Calculated properties

| Crystal | Symmetry | System | experiment | Method | Remark | Result |
|---|---|---|---|---|---|---|
| ordered Hf₀.₇₅Zr₀.₂₅O₂ | I-42m | - | - | HSE06@PBE | - | theoretical band gap 6.41 eV |
| Sr2MnO4 | I4/mmm | +2% uniaxial strain along [110] | - | r²SCAN | doubtful | average electron effective mass 0.38 m_0 |
| ordered Mg₀.₅Zn₀.₅SnO₃ | Pm | uniaxial strain ∥ [010]: +0.5% | - | vdW-DF | - | average electron effective mass 0.18 m_0 |
| BaMgMoWO8 | I-4 | - | - | r²SCAN | - | average electron effective mass 1.73 m_0 |
| ordered PdGe₀.₂₅Si₀.₇₅ | R3 | - | - | PBEsol | - | heat of formation -0.44 eV per atom |
| cubic Mg₂Sn | - | lattice fixed to that of Mg₂Pb | unstrained Mg2Sn (Fm-3m): shear modulus = 34.2 GPa (Voigt average from measured stiffnesses), C11 = 82.4 GPa (300 K), C12 = 20.8 GPa (300 K), C44 = 36.6 GPa | MACE-MPA-0 (machine-learned potential) | - | modulus of rigidity (Hill average) 17.45 GPa; modulus of elasticity (Hill average) 43.98 GPa; C11 49.80 GPa; C12 20.95 GPa; C44 19.81 GPa; ν (Hill average) 0.260 |
| CdI2-type MgI₂ | P-3m1 | (0001)-plane biaxial strain: +0.8% | - | optB88-vdW | - | E_strained − E_unstrained 0.830 meV atom⁻¹; average in-plane normal stress (+ tensile, − compressive) 0.463 GPa |
| NbSi5C6 | P3m1 | - | - | GFN1-xTB (tight binding) | without LO-TO splitting | highest-frequency Γ mode without LO–TO splitting 821 cm-1 |
| Cd₃HgZn₂Te₆ | Cm | - | - | LAK | - | average electron effective mass 0.09 m_0 |
| LaLuAl₂O₆ | I-42m | (001)-plane biaxial strain: +2% | - | PBEsol | - | out-of-plane strain ε⊥ for the (001) orientation -1.356 % |
| NbTi3O8 | C222 | +4.5% shear strain between [100] and [010] | - | PBE | doubtful | electronic DOS in a window of about ±0.4 eV centered on the Fermi energy 0.348 states/eV per atom; DOS spin polarization near EF 27.01 % |
| TiNiCuLi | P4mm | - | - | MACE-MPA-0 (machine-learned potential) | doubtful: it relaxed to a cell whose proportions differ from the given one's by over 8% | mean atomic volume 14.0 Å^3/atom |
| ordered Mo₀.₅W₀.₅Te₂ | P-6m2 | - | - | PBE | doubtful | hole effective mass (harmonic mean over directions) 0.541 m_0 |
| In₆Se | R-3m | - | - | r²SCAN | - | mean atomic volume 33.9 Å^3/atom |
| ordered Cs₀.₅Rb₀.₅InCl₃ | F-43m | - | - | PBEsol | - | mean atomic volume 32.0 Å^3/atom |
| K₂MgHfO₄ | C2/m | under uniaxial strain of +2% in the [001] direction, other dimensions fixed | - | PBE0@PBE | - | theoretical minimum vertical band gap 6.492 eV |